Calculated properties

[LAK] interstitial H in a stack of monoclinic HfO2(010) between Mo(110) electrodes with 5.6 more O per nm², 10.4 Å from the electrode's outer plane at interface 2, in the monoclinic HfO2, 9.4×10¹³ per cm² (remark: one site in one model): equilibrium defect charge state at the electrode's Fermi level = -1 e, electrons donated by the defect to the electrode (Bader) = -0.39, net Bader charge of the H atom = -0.56 e
[LAK] oxygen vacancy in TiN(001)/m-HfO2(010)/TiN(001) stack with oxygen content raised by 3.7 atoms per nm², 9.2 Å from the electrode's outer plane at interface 2, in the monoclinic HfO2, at a site bonded to 3 Hf, 9.4×10¹³ per cm² (remark: one site in one model; another charge is nearly as low): equilibrium defect charge state at the electrode's Fermi level = 1 e, electrons donated by the defect to the electrode (Bader) = 0.58
[LAK] O vacancy in a stack of monoclinic ZrO2(010) sandwiched between TiN(001) electrodes, 9.9 Å from the electrode's outer plane at interface 2, in the monoclinic ZrO2, at a site bonded to 3 Zr, 9.2×10¹³ per cm² (remark: one site in one model): equilibrium defect charge state at the electrode's Fermi level = 0.00 e, electrons donated by the defect to the electrode (Bader) = 0.00
[DFT-HSE06] O vacancy in Ti3AlC(001)/a-HfO2/Ti3AlC(001), 7.4 Å from the electrode's outer plane at interface 2, in the amorphous HfO2, at a site bonded to 3 Hf, 7.2×10¹³ per cm² (remark: one site in one model; includes a false magnetism of the electrode): equilibrium defect charge state at the electrode's Fermi level = 0.00 e, electrons donated by the defect to the electrode (Bader) = 0.00, shortest Hf–Hf interatomic distance across the vacancy = 3.14 Å